Simulation summary

According to DFT (r2SCAN), Ti4Ga2CO (space group P-3m1, #164) has an average Bader volume of Ti of 10.1 Å3, an average Bader volume of Ga of 21.0 Å3, an average Bader volume of C of 12.6 Å3 and an average Bader volume of O of 10.4 Å3. At the DFT (r2SCAN) level, Sc2(SeO3)2(SeO4) (space group P21/c, #14) shows an average Bader volume of Sc of 8.4 Å3, an average Bader volume of Se of 14.7 Å3 and an average Bader volume of O of 15.8 Å3. According to r2SCAN+rVV10, robinsonite (Pb4Sb6S13) has an average Bader volume of Pb of 23.8 Å3, an average Bader volume of Sb of 21.8 Å3 and an average Bader volume of S of 26.3 Å3. According to DFT (r2SCAN), Ba2InSn (space group P21/m, #11) has an average Bader volume of Ba of 33.8 Å3, an average Bader volume of In of 45.8 Å3 and an average Bader volume of Sn of 50.3 Å3. At the DFT (r2SCAN) level, Sc3SeS3 (space group I4132, #214) shows an average Bader volume of Sc of 10.5 Å3, an average Bader volume of Se of 28.1 Å3 and an average Bader volume of S of 29.4 Å3. According to r2SCAN+rVV10, K2LiIn3I6 (space group C2/m, #12) has an average Bader volume of K of 22.3 Å3, an average Bader volume of Li of 4.6 Å3, an average Bader volume of In of 33.4 Å3 and an average Bader volume of I of 53.7 Å3. According to r2SCAN+rVV10, InGaAl2Cl8 (space group P-3m1, #164) has an average Bader volume of In of 32.0 Å3, an average Bader volume of Ga of 25.2 Å3, an average Bader volume of Al of 4.5 Å3 and an average Bader volume of Cl of 34.8 Å3. According to DFT (r2SCAN), Ti2WRh9 (space group P4/mmm, #123) has an average Bader volume of Ti of 9.0 Å3, an average Bader volume of W of 12.8 Å3 and an average Bader volume of Rh of 15.2 Å3.